The Al_Si-Ga_Si complex in quartz (silicon(IV) oxide) [No. 154] (charge -1, spin 1/2, about C1 symmetry, nucleus: Si with 4 O at 1.58 to 1.62 Å, 3.91 Å from the atom with the most spin) was studied in PBEsol on HSE06 geometries (remark: the isotropic part lacks core polarization), where its isotropic hyperfine constant a(²⁹Si) equals 4.30 MHz and its anisotropic HF interaction constant b for ²⁹Si (defined by A∥ = a + 2b) equals -0.43 MHz.
Within ωB97X-D3(BJ), the precursor complex in the gas-phase ligand metathesis of SiBr4 with AlI3 giving SiBr3I and AlBrI2 (singlet state) is found to have a S − ΣS(free reactants) at 298 K, 1 bar of -157.6 J/(mol K) and a net Hirshfeld charge on the first reactant moiety of 0.25 e.
An O atom (bonded to 2 In and 1 Ga; to 1 In and 2 Ga without the defect; 2.95 Å from the defect) at an O vacancy (charge 0; the missing O was bonded to 1 In and 2 Ga; nearest metals Ga at 1.4 Å, In at 2.0 Å, Ga at 2.7 Å, Ga at 2.9 Å and Ga at 3.3 Å) in a-In-Ga-O (cation ratio In:Ga = 1:5) was studied in DFT (r2SCAN) (remark: not checked against measurements; a learned potential made the glass; with the core hole its sign may differ), where its initial-state O 1s core-level shift (CLS) from the mean O binding energy in the defect-free film equals -0.06 eV and its O 1s binding energy shift without final-state effects, relative to the same atom in the absence of the defect equals 0.41 eV.
A S_O center in monoclinic gallia (3-fold Ga-coordinated O site, mean distance 1.91 Å, total magnetic moment 1 μB for q = +1 and 0 μB for q = 0) was studied in DFT (r2SCAN) (remark: one charge is never the lowest (negative U); from an extrapolated curve; such values missed their lab check), where its E_rel (q = +1, from the q = 0 geometry) equals 0.66 eV and its HR factor, q = +1, starting at the q = 0 geometry equals 18.
Within r²SCAN+rVV10, one Ne atom in amorphous SnO2 network (at one cell's bottleneck, in a ring of 6 Sn and 6 O atoms, centred 1.53 Å from the nearest atom of the undisturbed glass, closest contact Ne to O 2.14 Å, at the transition state) (remark: a learned potential made the glass; bonds of the glass change) is found to have an atoms-in-molecules (AIM) charge on neon of -0.05 e, a largest single-atom displacement of the glass network of 0.85 angstrom and a glass deformation energy E_def of 1.37 eV.
An Ir_Ga center in hexagonal gallium mononitride (charge +1, spin 1/2, about Cs symmetry, nucleus: Ir with 4 N at 1.97 to 2.00 Å, part of the defect and with the most spin) was studied in hybrid DFT (HSE06), where its N↑ − N↓ in the atom's Voronoi cell equals 0.572 electrons, its spin-up minus spin-down s occupation in the atom's PAW sphere equals 0.021 electrons, its local p-channel spin population (PAW-sphere projection) equals 0.018 electrons and its d contribution to the site's PAW-sphere spin magnetisation equals 0.483 electrons.
Within HSE06 on r²SCAN+rVV10 geometries, Mg/Nb co-doped tetragonal Hf0.5Zr0.5O2 (P42/nmc) with 6.25% Mg and 12.5% Nb on the cation sites (no applied stress, one SQS realization with cell contents Hf13Zr13Nb4Mg2O64) (remark: the same calculation in r2SCAN+rVV10 missed its lab check; the tetragonal cell is distorted, and is tetragonal only on average) is found to have an energy relative to the polar o-phase (Pca2_1) of 31.8 meV per formula unit.
Within DFT (r2SCAN), silicon-doped InSb (F-43m) with a dopant concentration of 9.0×10²⁰ atoms/cm³ (6.25% of the antimony replaced) (neutral dopant repeated periodically, cell clamped at the dopant-free r2SCAN+rVV10 lattice, SO coupling ignored) (remark: not checked against measurements) is found to have an impurity scattering potential for holes (rms matrix element times cell volume) at q = 0.68 Å⁻¹ and 0.27 eV from the valence band edge of 35 eV Å³.
Within DFT (LDA), wurtzite GaN with Ca on 25% of the cation sites and Nb on 12.5% of the cation sites (stress-free, one quasi-random Ga30Ca12Nb6N48 cell, single domain) (remark: not checked against measurements; functionals disagree widely) is found to have a piezoelectric tensor element e33 of 0.61 C m⁻².
Within DD-r²SCAN, Si on Y's site in cubic Y2O3 [Ia-3] (on the Y site with 6 O neighbours at a mean 2.28 Å, net spin 1 μB at charge 0 and 0 μB at charge -1, in a metastable form at charge -1) (remark: one charge is never the lowest (negative U); a lower electronic state was found; the host also self-traps holes; such values missed their lab check) is found to have a vertical PL energy, valence band hole captured by the defect at q = -1 of 5.47 eV.
Within hybrid DFT (HSE06), the F_O-F_i complex in monoclinic zirconium oxide (charge -1, spin 1/2, on the O site with 3 Zr at a mean 2.09 Å, about C1 symmetry, nucleus: O with 4 Zr at 2.13 to 2.30 Å, 2.3 Å from the atom with the most spin) is found to have a ¹⁷O isotropic hyperfine coupling constant of -1.33 MHz, a uniaxial hyperfine constant b of the oxygen-17 nucleus (A∥ = a + 2b) of -3.26 MHz, a nuclear quadrupole coupling constant of ¹⁷O of -0.97 MHz, a ηQ of 0.24, a N↑ − N↓ in the atom's Voronoi cell of 0.035 electrons and a local p-channel spin population (PAW-sphere projection) of 0.008 electrons.
An O atom (neighbours Zn at 1.99 Å (which has 4 O), In at 2.09 Å (5 O), In at 2.18 Å (6 O)) in a-In-Zn-O (cation ratio In:Zn = 1:2) (sample 1, generated by quenching, no defect introduced, smeared by 1 eV, energy axis anchored to the peak position measured for ZnO) was studied in r²SCAN with half a core hole (remark: not checked against measurements; a learned potential made the glass), where its maximum cross-section σ_max of the 1st of 3 O K-edge absorption peaks equals 0.95 Mb, its X-ray absorption cross-section σ at the 2nd of 3 O K-edge peaks equals 1.03 Mb and its O K-edge XANES peak cross-section (peak 3 of 3) equals 0.42 Mb.
Within PBE0-D3(BJ)/SMD//B3LYP-D4, the W-O bond-breaking step in wet etching of WO3 (modeled by the WO2(OH)-OWO2OH cluster) by liquid water (hydrolyzed in pure water, 2 more waters included explicitly) (remark: this method missed its lab check; the change with temperature is unreliable; rough, as its top isn't a saddle; the metal has fewer neighbors than in many solids, so may react far more easily than its film; the metal may hold too few waters; ωB97M-V's barriers on metals are below measured ones; forms with a further bridge, which can be much lower, were left out) is found to have a log₁₀(k_TST/s⁻¹) per bond (pure H₂O, 80 °C) of 9.2 and a log₁₀(k_TST/s⁻¹) per bond (pure H₂O, 160 °C) of 9.6.
N on Si's site with added H near the interface of pseudomorphic Si0.75Ge0.25 on Si(001) (3.1 angstroms inside the Si0.75Ge0.25 from interface 1) was studied in hybrid DFT (HSE06) (remark: one site in one model; not checked against measurements), where its EB for H relative to H_i 8.3 Å into Si0.75Ge0.25 (EF at Si0.75Ge0.25 VBM, EB > 0 bound) equals 1.69 eV, its dissociation energy to interstitial H 8.3 Å inside the Si0.75Ge0.25, Fermi level at the middle of the Si0.75Ge0.25 band gap equals 2.25 eV and its ΔEb (positive if bound) with respect to H_i 8.3 Å deep in the Si0.75Ge0.25, EF = E_CBM(Si0.75Ge0.25) equals 1.48 eV.
the gas-phase proton-transfer reaction GeCl2F2 + HF → GeClF3 + HCl was studied in PW6B95-D3(BJ)//ωB97X-D3(BJ), where its molar reaction enthalpy ΔrH at T = 298 K equals 6.6 kJ mol⁻¹.
Within RPBE on rescaled r²SCAN geometries, a freestanding [10-10]-oriented nanowire, 0.59 nm in diameter, of titanium (Ti) [No. 194] (periodic cell containing 8 atoms) (remark: partly reconstructed from the ideal cut) is found to have a Fermi-level DOS per atom of 0.676 states/(eV atom).
A Cu_i center in ordered Mg0.75Cd0.25Te [No. 215] (ordered alloy) was studied in r²SCAN+rVV10 with HSE06 band edges (remark: a lower state may be missing), where its zero-phonon line (ZPL) for hole capture at q = -1 equals 2.20 eV, its relaxation energy for hole capture in charge state -1 equals 0.39 eV and its photoluminescence linewidth at room temperature for recombination of a valence-band hole with the defect in charge state -1 equals 0.34 eV.
the surface reaction Al(CH3)2Cl(a) → Al(CH3)Cl(a) + CH3(a) on Al-terminated Al3Ti(110) with Br preadsorbed at 8.6 atoms nm⁻² (simulation cell of 1.4 nm² in the surface plane) was studied in harmonic transition-state theory on RPBE//rev-vdW-DF2 (remark: the layer has a lower arrangement that the search missed; counts from the reactant's rearranged layer; the top may be too high, as its layer is in a higher form than the reactant's; may include a further rebuilding of the surface; a lower path, on which other bonds change too, may exist; only an estimate, as no saddle converged; may be too fast, as any rise to the separated fragments isn't counted), where its log10 of the reactive sticking probability at 300 °C, assuming no blocking by the layer equals -55.8.
Within rev-vdW-DF2//r²SCAN+rVV10, the reaction Cu* + pyridine(g) → Cu(py)* (py = pyridine) at a top Cu atom (originally bonded to 3 Br) on CuBr(110) (1.78 nm² cell) (remark: not checked against measurements; the whole slab distorted, so it may not be the real surface) is found to have a ΔE of ligand uptake of -1.02 eV.
Within LAK on r²SCAN geometries, a Zn atom (bonded to 4 O; 2.88 Å from the defect) at interstitial H (charge -1; as H on metal; nearest metals Zn at 1.6 Å, Zn at 1.8 Å, Zn at 2.9 Å, In at 3.3 Å and Ga at 3.5 Å) in non-crystalline In–Ga–Zn oxide with [In]:[Ga]:[Zn] = 1:2:1 (remark: such values missed their lab check; a learned potential made the glass; usually not the lowest form at this charge; includes a lasting rearrangement of the glass; the sign means little, as η is near 1) is found to have a ⁶⁷Zn quadrupolar coupling constant C_Q of 21.1 MHz.
Within r²SCAN+rVV10, t-phase HfO2 (P42/nmc) doped with 6.25% La (cation-site basis) and 3.12% H (anion-site basis) (no applied stress, one SQS realization with cell contents Hf30La2O62H2) (remark: this method missed its lab check; the tetragonal cell is distorted, and is tetragonal only on average) is found to have a mean static relative permittivity at constant strain of 41.2, a minimum principal static dielectric constant (clamped, constant strain) of 21.3, an intermediate principal clamped static permittivity ε^S of 48.3 and a largest eigenvalue of the static dielectric tensor at fixed strain of 54.0.
Within HSE06 on r²SCAN geometries, an O atom (bonded to 4 In at 2.11 to 2.22 Å) in non-crystalline In–Ga–Zn oxide with [In]:[Ga]:[Zn] = 2:1:3 (melt-quench model no. 7, without defects) (remark: such values missed their lab check; a learned potential made the glass) is found to have a C_Q(¹⁷O) of 2.40 MHz.
Al-doped ZnSe (F-43m, 6.25% of Zn sites substituted, 1.4×10²¹ cm⁻³) (periodic dopants in the neutral charge state, lattice vectors of the r2SCAN-relaxed undoped host, spin-orbit effects omitted) was studied in TASK on r²SCAN geometries (remark: the same calculation in HSE06 missed its lab check; the sampled k-points may miss some valleys), where its εF − εv equals 4.000 eV, its blue shift of the absorption edge equals 1.324 eV, its optical (conductivity) effective mass of electrons equals 0.432 m_0 and its unscreened plasma energy ħω_p equals 2.09 eV.
Within ωB97M-V/SMD//B3LYP-D4, the third transition state in the aqueous cleavage of the Ti-O bond of Ti(OSiH3)2(OH)-OSiH3 (a cluster model of a silicate of Ti) by HF2⁻ (3 further explicit waters, etchant at 1 mol/L, a path on which the metal first binds the new group; at this point: H transfer) is found to have a Ti(central)–O(leaving) Wiberg index of 0.41, an IAO net charge q(Ti) of the central atom of 1.53 e and an IAO charge on the leaving O of -0.94 e.